Calculated properties

* orthorhombic zirconium digermanide (space group Cmcm): r2SCAN density 7.16 g/cm³, energy above competing phases -44 meV/atom, states at Fermi level 0.26 per eV per atom
* rhombohedral Al3Fe8 (space group R-3m): r2SCAN, with independent particles film's extinction coefficient k at 193 nm 1.62, film's refractive index n at 193 nm 1.76, thickness for an optical density of 3 at 193 nm 66 nm
* phenacite-type germanium nitride, (10-10) slab: r2SCAN (remark: may be polar) surface energy 1.76 J/m²
* rhombohedral NiMgGe2O6 (space group R3): HSE06 theoretical band gap 5.20 eV
* rhombohedral Co9Mg2Ho (space group R-3m), (0001) slab: r2SCAN work function 3.48 eV
* ZnCo3Fe8O16 (space group P1): r2SCAN+U bulk modulus 190 GPa
* monoclinic bismuth titanium niobate (space group P21), (10-1) slab: r2SCAN+rVV10 surface energy 1.03 J/m²
* monoclinic Cr5S8 (space group C2/m), (20-1) slab: r2SCAN work function 5.14 eV
* tetragonal Mn12Ge5 (space group I4/m): r2SCAN bulk modulus 73 GPa
* rhombohedral MnTb7Br12 (space group R-3): r2SCAN volume 32.0 Å³ per atom
* rhombohedral HgMgO2 (space group R-3m): HSE06 theoretical least direct gap 3.68 eV, theoretical band gap with spin-orbit coupling 3.10 eV
* tetragonal Cu2CaO4 (space group I41/a): Boltzmann equation in r2SCAN share of the lattice thermal conductivity that is tunnelling between modes at 300 K by the Boltzmann equation in r2SCAN 1.96 %, ratio of the best direction's lattice thermal conductivity to the worst's at 300 K by the Boltzmann equation in r2SCAN 1.33, lattice thermal conductivity in its worst direction at 300 K by the Boltzmann equation in r2SCAN 15.06 W/(m K), mean width of the phonons, as a share of their frequency, at 300 K by the Boltzmann equation in r2SCAN 0.96 %, mean lattice thermal conductivity at 300 K by the Boltzmann equation in r2SCAN 16.71 W/(m K)